## Co2Al9 (P2_1/c, no. 14), (010) surface, Al termination above Al
r²SCAN results
specific surface energy: 1.63 J/m²

## Cs2TeI6 (Fm-3m), Te vacancy
HSE06 results
remark: further charges may be stable
(0/2+) transition level above the valence band: 0.49 eV
(0/2+) transition level below the conduction band: 1.28 eV
(1−/0) acceptor level above the valence band: 1.57 eV
(1−/0) acceptor level below the conduction band: 0.20 eV
(2−/1−) double acceptor level above the valence band: 1.73 eV
(2−/1−) double acceptor level below the conduction band: 0.05 eV

## TlRuBr6 (C2/m, no. 12)
r2SCAN+rVV10 results
monolayer thickness between outermost atomic centers: 3.54 angstrom
interlayer distance in the bulk crystal: 5.48 angstrom
minimum interlayer atom–atom distance: 3.68 angstrom

## GaAl4P5 (Imm2), interstitial P
r2SCAN with HSE06 band edges results
no-phonon line energy for hole trapping by the defect in charge state 0: 1.27 eV
reorganisation energy λ for hole capture by a centre of charge 0: 1.00 eV

## CuNbO3 (C2/m, no. 12), terbium-for-copper substitution, 4g position, fractional coordinates 0, 0.15, 0, growth environment where the defect forms most readily
r2SCAN with HSE06 band edges results
remark: further charges may be stable
formation energy with the Fermi level at midgap: 1.50 eV

## Heusler Cu2ZrIn, (110) surface, Cu2ZrIn termination above Cu2ZrIn
r²SCAN results
E_vac − E_F: 4.54 eV

## NaSmTe2 (R-3m, no. 166), neutral samarium vacancy, samarium-rich environment
r2SCAN+rVV10 results
formation energy E_f: 7.30 eV

## Zn0.364Cd0.636S (F-43m), random alloy
HSE06 results
calculated E_g^SOC: 2.41 eV
calculated band gap bowing parameter: 0.61 eV

## Zr2PbC (P63/mmc), (0001) surface, ending in Zr over C
r²SCAN results
E_vac − E_F: 4.49 eV

## indium sulfide (I4_1/amd, no. 141), (112) surface, half a plane of InS2 termination above InS2 and S, from the bulk band edges
HSE06 results
ionization energy: 6.95 eV

## BaCa2Ir (Cmcm, no. 63)
r2SCAN+rVV10 results
average volume per atom: 32.7 A^3/atom

## Fe5B3 (I4/mcm), (001) surface, ending in half a plane of B over 2 Fe
r²SCAN results
specific surface energy: 2.56 J/m²

## Nb6Zn7 (R-3m, no. 166), isolated Fe solute atom
r²SCAN results
remark: it replaces Zn; with a chemical potential of -0.38 eV for the replaced atom
enthalpy of solution from the pure element: 0.34 eV

## Be2SnGeAs4 (I-4, no. 82), iron-for-tin substitution
r2SCAN with HSE06 band edges results
remark: further charges may be stable
no-phonon line energy for hole trapping by the defect in charge state -2: 1.02 eV
reorganisation energy λ for hole capture by a centre of charge -2: 0.04 eV
free-to-bound emission peak (radiative hole capture, initial q = -2): 0.98 eV
full width at half maximum of the emission band at 300 K for hole capture at charge -2: 0.11 eV

## Y5GeSn3 (Cmce, no. 64), random-alloy phase
r²SCAN results
remark: The cell didn't keep the structure that is given, since it was strained by 4%, so its values are those of a distorted form
average Y–Ge bond length: 3.10 angstrom
average Y–Sn bond length: 3.19 angstrom
average Ge–Sn bond length: 3.10 angstrom
average Sn–Sn bond length: 3.00 angstrom

## CuMg2(PO4)2 (P-1, no. 2), (001) surface, O termination above O and Mg
r²SCAN results
specific surface energy: 0.54 J/m²

## Y4Si2O7S3 (I4_1/amd, no. 141), yttrium vacancy, 16h site at (0, 0.01, 0.34)
r2SCAN with HSE06 band edges results
remark: further charges may be stable
(2−/1+) transition level above the valence band: 0.73 eV
(2−/1+) transition level below the conduction band: 2.80 eV
(3−/2−) triple acceptor level above the valence band: 1.14 eV
(3−/2−) triple acceptor level below the conduction band: 2.39 eV

## ThP2O7 (Pa-3), (210) surface, ending in half a plane of ThO over O, from the bulk band edges
HSE06 results
ionization energy: 8.62 eV

## Ba2CrO3F (P4/nmm, no. 129), (001) surface, F termination above Ba, from the bulk band edges
HSE06 results
E_vac − E_CBM: -1.04 eV

## Na3GaS3 (P2_1/c, no. 14), (10-2) surface, Na termination above Na
r²SCAN results
specific surface energy: 0.32 J/m²

## Pb2MnBr6 (C2/m, no. 12)
r2SCAN+U+rVV10 results
ionization potential (IP) of the isolated layer: 7.06 eV
E_vac − E_CBM (monolayer): 3.65 eV
net magnetic moment of the monolayer: 5 μB per formula unit
monolayer thickness between outermost atomic centers: 3.45 angstrom
interlayer distance in the bulk crystal: 5.64 angstrom
minimum interlayer atom–atom distance: 3.54 angstrom

## La2Pt3CuSi4 (P-4m2, no. 115), (100) surface, LaPt2Si2 termination above LaPtCuSi2
r²SCAN results
E_vac − E_F: 4.03 eV

## Ti0.367Zr0.633S3 (P2_1/m, no. 11), random-alloy phase
HSE06 results
E_c(k ≈ (0.22, 0, −0.02)) − E_VBM: 1.92 eV
bandgap to the lowest conduction state at the zone-edge wave vector (0.5, 0, −0.5): 2.03 eV
bandgap to the lowest conduction state at the zone-edge wave vector (0.5, 0, 0): 2.04 eV

## BaGa2Se4 (Cccm, no. 66), lanthanum-for-barium substitution
r2SCAN+rVV10 with HSE06 band edges results
remark: further charges may be stable
number of unpaired electrons (q = +1): 0.00
number of unpaired electrons (q = 0): 1